Within r²SCAN+rVV10, reconstructed clean C54-TiSi2(001) after adsorption of 7.7 N per nm² (1.57 nm² surface cell) (remark: a rebuilt layer, which a real surface needn't reach; from a provisional projection) is found to have a mean ICOHP of the intact back bonds to Si, Ti before the modification (surface Ti bonded to 1 N of the added atoms) of -1.73 eV and a mean ICOHP of the intact back bonds to Si, Ti after the modification (surface Ti bonded to 1 N of the added atoms) of -1.57 eV.